Simulation summary

| Compound | Functional | Remark | Binding energy (at its deepest site, against the free atom, positive if bound) [eV] |
|---|---|---|---|
| one Na atom on defect-free freestanding single-layer 1T-HfSe2 | HSE06+rVV10 on r2SCAN+rVV10 geometries | the same calculation in r2SCAN+rVV10 missed its lab check | 2.16 |